1. SnGeSe$_{3}$S (No. 6): optB88-vdW formation energy -0.27 eV per atom
2. HfV$_{2}$TiO$_{8}$ (No. 47): PBE (remark: doubtful: it includes the strain energy of another functional's geometry) formation energy -2.69 eV per atom
3. HfZrGe$_{2}$O$_{8}$ (No. 8): PBE (remark: doubtful: it includes the strain energy of another functional's geometry) formation energy -2.49 eV per atom
4. Sn3GeI8 (R-3m): LDA formation energy -0.80 eV per atom
5. AgPbSn (No. 69): LDA (remark: doubtful: it includes the strain energy of another functional's geometry) formation energy 0.00 eV per atom
6. ordered Ta$_{0.5}$Nb$_{1.5}$Mo (No. 164): rSCAN (remark: doubtful: it includes the strain energy of another functional's geometry) formation energy -0.07 eV per atom
7. NiPO3 (C2/m), 2D slab, 1 ML: LDA (remark: not the ground state; doubtful: it includes the strain energy of another functional's geometry) formation energy -1.43 eV per atom
8. Li$_{4}$TaNb$_{3}$O$_{12}$ (No. 146): SevenNet-l3i5+D3(BJ) (machine-learned potential) formation energy -2.57 eV per atom